Calculated properties

Calculations on Pb2K4P2BrCl in Immm, no. 71 with PBE+D3 (remark: doubtful: the cell and its end members may not have kept one structure) yield an excess enthalpy over a mechanical mixture of Cmmm K2PbPCl and Cmmm K2PbPBr of -2.716 meV/atom.